At the HSE06 on r2SCAN geometries level, an O atom (bonded to 1 Ga and 2 Zn at 1.81 to 1.97 Å) (the lower in coupling of 2 such) in amorphous phase of In-Ga-Zn-O with 1:3:6 cation stoichiometry (melt-quench model no. 8, without defects) (remark: such values missed their lab check; a learned potential made the glass; the sign means little, as η is near 1) shows a ¹⁷O quadrupolar coupling constant C_Q of -4.58 MHz.